[LAK with a full core hole on r²SCAN geometries] In-Ga-Zn oxide (amorphous, 1:1:4 metal atomic ratio), O atom (neighbours Zn at 1.95 Å (which has 4 O), Zn at 1.98 Å (4 O), Zn at 1.98 Å (4 O), Zn at 1.99 Å (4 O)), quenched configuration 2, free of defects, after an energy-lowering rearrangement, broadening width 1 eV, measured ZnO peak used as the energy calibration standard (remark: not checked against measurements; a learned potential made the glass): X-ray absorption cross-section σ at O K-edge peak 1 of 4 = 1.12 Mb, O K-edge XAS peak cross-section (peak 2 of 4) = 0.91 Mb, absolute height of the 3rd of 4 oxygen K-edge absorption peaks = 0.39 Mb, O K-edge absorption cross section at the 4th of 4 peaks = 0.48 Mb
[optB88-vdW//rev-vdW-DF2] MoOCl4 adsorbed on Si-terminated Mo3Si(110) with 8.9 × 10¹⁴ atoms/cm² of predeposited Si, surface cell area 1.35 nm² (remark: the same calculation in rev-vdW-DF2 missed its lab check on clean surfaces; an adsorbed state may be short-lived; it may split as it lands): E_ads (negative if bound) = -2.23 eV
[r²SCAN ΔSCF on r²SCAN+rVV10 geometries] hydroxylated monoclinic ZrO2(-111) surface (4.5 bridging OH/nm²), surface O atom (bonded to 3 Zr, and to Si of the adsorbate; 0.8 Å below the adsorbate-free surface's top heavy atom) beside intact adsorbed SiHCl3, adsorbed at an areal density of 0.75/nm² (remark: its lab check passed, but had no case like this; at best metastable, as a reacted form is lower; a bond of the surface opens): BE(O 1s) relative to E_vac of the surface prior to adsorption (single-line experimental calibration) = 535.27 eV, O 1s chemical shift referenced to the substrate's own O 1s line = 0.61 eV, O 1s XPS shift due to initial-state effects, measured from the substrate's own peak = 0.30 eV, screening component of the substrate-referenced oxygen 1s binding-energy shift = 0.31 eV
[hybrid DFT (HSE06)] SiO2/4H-SiC (polar faces), Si atom (bonded to 4 C at 1.91 to 2.01 Å; 2.8 Å from the defect's centre; 1.1 Å into the 4H-SiC from the interface at the C face (000-1) of 4H-SiC) at an O vacancy (charge 0; 0.7 Å into the amorphous SiO2 from the interface at the C face (000-1) of 4H-SiC) in a stack (remark: one small model of the interface): Si IAO charge (ground state) = 1.02 e
[PBEsol ΔSCF on HSE06 geometries] all-amorphous ZrO2-on-Al2O3 stack, O atom (bonded to 3 Zr at 2.00 to 2.10 Å; 2.5 Å from the defect's centre; 1.5 Å into the amorphous ZrO2 from the interface) at an O vacancy (charge 0; 1.9 Å into the amorphous ZrO2 from the interface) in a stack (remark: atoms' shifts narrowly missed their lab check; one small model of the interface): change in the same atom's O 1s binding energy on introducing the defect = -0.05 eV, initial-state part of the defect-induced O 1s BE shift (same atom, with vs. without the defect) = 0.06 eV, core-hole screening contribution to the O 1s shift with respect to the same atom in the absence of the defect = -0.11 eV
[r²SCAN+rVV10 on rescaled rev-vdW-DF2 geometries] Rh in place of one Mo atom in the top plane of the stepped Mo(321) surface (remark: the same calculation in rev-vdW-DF2 missed its lab check on pure metals): E_sub (Rh replacing Mo, solid Rh and Mo as references) = -0.72 eV, energy of the impurity at this site relative to the same kind of site 4.0 Å deep (negative means more stable here) = -1.25 eV
[LAK on r²SCAN geometries] amorphous In-Zn oxide (In:Zn = 5:1), H atom (neighbours In at 1.77 Å (which has 4 O), In at 1.97 Å (5 O); nearest O at 2.61 and 2.70 Å) at an O vacancy holding one H (charge -1; as H on metal; the missing O was bonded to 3 In; nearest metals In at 1.9 Å, In at 2.0 Å, In at 3.4 Å, In at 3.5 Å and Zn at 3.5 Å) (remark: such values missed their lab check, which had only other elements; a learned potential made the glass; it may ionize in a larger cell; metals trap two of the electrons, and in HSE06 such forms are almost never as stable as charge +1): NQCC C_Q for ²H = 0.080 MHz, EFG asymmetry parameter η = 0.12
[ωB97M-V//r²SCAN+rVV10] non-crystalline ZrF4, ligand transfer F* + Hhfac → hfac* + HF, which hands hfac to a top Zr atom (originally bonded to 6 F), 1.39 nm² surface cell (remark: not checked against measurements; one site of one small amorphous model; other bonds change too): reaction energy from the separated reactants to the separated products = -0.02 eV, desorption energy of the product molecule = 0.71 eV